1. CdGeN2 [Pna21, orthorhombic], (0 1 0)-oriented surface, 13.7 Å thick film: PBEsol ionization potential 5.87 eV
2. Cd3SnSe4 [I-42m, tetragonal], (1 0 0)-oriented surface, 9.4 Å thick film: HISS ionization potential 5.86 eV
3. scheelite-type LiScF4, (0 0 1)-oriented surface, 7.5 Å thick film: r2SCAN+rVV10 ionization potential 9.68 eV
4. Ti2GeO6 [P42/mnm, tetragonal], (0 0 1)-oriented surface, 17.6 Å thick film: HSE06 ionization potential 6.91 eV